the intermediate in the aqueous cleavage of the Si-Ge bond of SiH(GeH3)2-GeH3 (a cluster model of SiGe) by water (helped by H3PO4), 3 further explicit waters, etchant at 1 mol/L, direct path with no adduct; at this point: with the bond broken and a new group on the center | ωB97M-V/SMD//B3LYP-D4 | IAO charge on the central Si atom 0.74 e | intrinsic atomic orbital (IAO) charge of the departing germanium -0.27 e | Wiberg index of the Si–O bond just formed 0.72
the second intermediate in the aqueous cleavage of the Si-H bond of SiH2(OH)-H by OH⁻, 3 further explicit waters, etchant at 1 mol/L, associative path; at this point: with the bond broken and a new group on the center | ωB97M-V/SMD//B3LYP-D4 | IAO charge on the central Si atom 1.37 e | intrinsic atomic orbital (IAO) charge of the departing hydrogen -0.54 e